* In2AlP2As (space group P3m1): revTPSS (remark: doubtful: it includes the strain energy of another functional's geometry) enthalpy of formation -0.3 eV/atom
* KScHf2O6 (space group Amm2): LDA hole effective mass (harmonic mean over directions) 1.775 m0